First-principles data

Formula; Space group; Case; Functional; Remark; Result
Cu7Au2; P-31m, no. 162; -; HSE06; -; density of states within about 0.2 eV of the Fermi level 0.204 states/eV per atom
Hf6CoTe2; P-62m; on the lattice of Hf6CoSe2; r2SCAN; -; density of states within about 0.2 eV of the Fermi level 0.472 states/eV per atom
WNi3; P63/mmc, no. 194; -; LDA; -; density of states within about 0.2 eV of the Fermi level 0.923 states/eV per atom
Pt2B; Pnnm, no. 58; pressure: 4 GPa; WC; -; density of states within about 0.2 eV of the Fermi level 0.251 states/eV per atom
palladium diselenide; Pnnm, no. 58; in the unit cell of NiSe2; HSE06; -; density of states within about 0.2 eV of the Fermi level 0.391 states/eV per atom
Cd2GeSiP4; I-4, no. 82; in the unit cell of Pb2GeSiP4; r2SCAN; -; density of states within about 0.2 eV of the Fermi level 0.071 states/eV per atom
Ba2Ag3Se2Te2; I4/mmm, no. 139; -; HSE06; -; density of states within about 0.2 eV of the Fermi level 0.100 states/eV per atom
Ag8Pb; I4/mmm, no. 139; in the unit cell of Ag8Ga; r2SCAN; -; density of states within about 0.2 eV of the Fermi level 0.220 states/eV per atom
SrYMg4Pt2; Amm2, no. 38; -; PBEsol; -; density of states within about 0.2 eV of the Fermi level 0.573 states/eV per atom
Co2GaGe; Fm-3m, no. 225; ε = +2.25% along [111], all other strain components zero; SCAN; -; "density of states within about 0.2 eV of the Fermi level 0.326 states/eV per atom; mean Fermi velocity 6.074 10⁵ m/s; spin polarisation near the Fermi level 19.15 %; largest spin moment on one atom 0.843 μB; energy relative to the unstrained cell 3.777 meV/atom; uniaxial stress, positive in tension 4.827 GPa"
NbAu2; Fd-3m, no. 227; -; LDA; -; density of states within about 0.2 eV of the Fermi level 1.776 states/eV per atom
SrIn4As2; C2/m, no. 12; -; r2SCAN; -; density of states within about 0.2 eV of the Fermi level 0.352 states/eV per atom
KSnTa2O6; Fm-3m, no. 225; -; PBEsol; -; "density of states within about 0.2 eV of the Fermi level 0.269 states/eV per atom; shear modulus (Hill average) 82.42 GPa; Young's modulus (Hill average) 218.2 GPa; elastic constant C11 420.0 GPa; elastic constant C12 99.60 GPa; elastic constant C44 51.03 GPa"
Zr4Fe2IrRh; P4/mmm, no. 123; -; N12; -; "density of states within about 0.2 eV of the Fermi level 0.687 states/eV per atom; spin polarisation near the Fermi level 28.50 %; largest spin moment on one atom 1.259 μB"
BaZnPb2; I4/mmm; -; PBEsol; -; density of states within about 0.2 eV of the Fermi level 0.474 states/eV per atom
In3Ga2AsSb4; R3m, no. 160; (0001) biaxial strain, ε = -0.5%; WC; -; "density of states within about 0.2 eV of the Fermi level 0.038 states/eV per atom; energy relative to the unstrained cell 0.460 meV/atom; mean in-plane stress, positive in tension -0.495 GPa"
MnCoNi4; Pmmm, no. 47; -; LDA; -; "density of states within about 0.2 eV of the Fermi level 1.372 states/eV per atom; spin polarisation near the Fermi level 4.37 %; largest spin moment on one atom 1.664 μB"
BaIr2In5; Immm, no. 71; -; LDA; -; density of states within about 0.2 eV of the Fermi level 0.503 states/eV per atom
TiCo; Pm-3m, no. 221; -; BEEF-vdW; -; "density of states within about 0.2 eV of the Fermi level 0.939 states/eV per atom; mean Fermi velocity 3.369 10⁵ m/s; spin polarisation near the Fermi level 47.19 %; largest spin moment on one atom 0.984 μB; magnetocrystalline anisotropy (positive for an easy axis) 0.000 meV/atom; magnetocrystalline anisotropy per volume (positive for an easy axis) 0.000 MJ/m³"
ScTi2As; Cmcm, no. 63; -; r2SCAN+D3(BJ); -; "density of states within about 0.2 eV of the Fermi level 0.626 states/eV per atom; spin polarisation near the Fermi level -8.01 %; largest spin moment on one atom 0.506 μB"
Zr2WSi2; P4/mbm, no. 127; (001) biaxial strain, ε = +0.8%; rev-vdW-DF2; -; "density of states within about 0.2 eV of the Fermi level 0.341 states/eV per atom; energy relative to the unstrained cell 2.265 meV/atom; mean in-plane stress, positive in tension 2.673 GPa"
WPd7; I4/mmm, no. 139; pressure: 4.5 GPa; r2SCAN; -; density of states within about 0.2 eV of the Fermi level 0.681 states/eV per atom
VNi6Si; P4/mmm, no. 123; uniaxial strain ε = +0.8% along [100]; PBEsol; -; "density of states within about 0.2 eV of the Fermi level 0.770 states/eV per atom; energy relative to the unstrained cell 0.442 meV/atom; uniaxial stress, positive in tension 1.726 GPa"
Pt4Cu3Al; I4/mmm, no. 139; (001) biaxial strain, ε = +1%; r2SCAN; -; "density of states within about 0.2 eV of the Fermi level 0.354 states/eV per atom; energy relative to the unstrained cell 0.803 meV/atom; mean in-plane stress, positive in tension 1.135 GPa"
InSbSe2; C2/c, no. 15; -; HSE06; -; density of states within about 0.2 eV of the Fermi level 0.171 states/eV per atom
VSCl; C2/m, no. 12; -; r2SCAN+D3(BJ); doubtful: the average over energy may be far from the value at the Fermi level itself, and can even change the other way; density of states within about 0.2 eV of the Fermi level 0.543 states/eV per atom
CdHgSe2; P4/mmm; on the lattice of CdHgS2; LDA; -; "density of states within about 0.2 eV of the Fermi level 0.282 states/eV per atom; mean Fermi velocity 7.939 10⁵ m/s; shear modulus (Hill average) 42.88 GPa; Young's modulus (Hill average) 117.2 GPa; elastic constant C11 202.1 GPa; elastic constant C12 156.2 GPa"
Ta2W3; R-3m, no. 166; -; HSE06; -; density of states within about 0.2 eV of the Fermi level 0.468 states/eV per atom
C54 titanium disilicide; -; -; MS-B86bl; -; density of states within about 0.2 eV of the Fermi level 0.354 states/eV per atom
B2 PdAl; Pm-3m, no. 221; uniaxial strain ε = -0.5% along [111]; rMS-RPBEl; -; "density of states within about 0.2 eV of the Fermi level 0.312 states/eV per atom; mean Fermi velocity 10.57 10⁵ m/s; energy relative to the unstrained cell 0.264 meV/atom; uniaxial stress, positive in tension -1.208 GPa"
NiMgAs; F-43m, no. 216; -; AM05; -; "density of states within about 0.2 eV of the Fermi level 0.527 states/eV per atom; mean Fermi velocity 5.779 10⁵ m/s"
Ba2SbVN4; P4mm; -; rev-vdW-DF2; -; density of states within about 0.2 eV of the Fermi level 0.231 states/eV per atom